We ran r2SCAN shifted to the HSE06 gap on Au1 F6 Pt1 [P-1] and found that its computed absorption onset energy minus bandgap is 0.03 eV, its absorption threshold for vertical transitions at α = 10 μm⁻¹ is 2.78 eV, its direct optical absorption coefficient α at λ = 589 nm is 0.00 per μm and its photovoltaic efficiency limit of a 0.5 μm film from direct optical transitions is 13.7 %.